Computed values

Compound; Symmetry; Case; Functional; Result
L21 Co2FeAl; -; +2.4% (110) biaxial strain, out-of-plane dimension fixed; PBEsol+DMFT; "maximum dynamically screened moment of a d shell in the paramagnetic state 2.580 μB; largest instantaneous d-shell magnetic moment 2.788 μB"
CaMg3La2Ni4; C222; -; PBEsol+DMFT; "maximum dynamically screened moment of a d shell in the paramagnetic state 0.050 μB; largest instantaneous d-shell magnetic moment 0.943 μB; quasiparticle mass renormalisation 1.177"